Crystal, Case, Method, Remark, ¹⁷O NMR quadrupolar coupling parameter C_Q [MHz]
amorphous InGaZnO4, "O atom (bonded to 1 In, 1 Ga and 2 Zn; 2.76 Å from the defect) at an O vacancy (charge 0; the missing O was bonded to 2 In and 2 Ga; nearest metals In at 1.6 Å, Ga at 2.0 Å, Ga at 2.4 Å, In at 2.6 Å and Zn at 2.9 Å)", HSE06 on r2SCAN geometries, such values missed their lab check; a learned potential made the glass, -1.72